DFT results

* unsupported 6-cation-layer ZrO₂ (001) slab cleaved from the monoclinic P21/c phase, 2×1 cell, bare, 1 Sr_Zr + 1 V_O per 54 Å² cell, dopants in the second cation layer: LDA on r2SCAN+rVV10 geometries (remark: not checked against measurements) energy of solution of rock-salt SrO with formation of monoclinic ZrO₂ 0.305 eV per Sr, change in E_vac(dopant side) − E_vac(far side) due to doping -0.95 eV
* freestanding (110)-oriented rutile TiO₂ (P42/mnm) film 6 cation layers thick, 2×1 surface cell, unpassivated surfaces, 1 Sr_Ti and 1 V_O per 38 Å² supercell, dopants in the first (outermost) cation layer: r2SCAN on r2SCAN+rVV10 geometries (remark: not checked against measurements) solution energy (taking up rock-salt SrO and giving off rutile TiO2) -0.482 eV per Sr, change in E_vac(dopant side) − E_vac(far side) due to doping -1.15 eV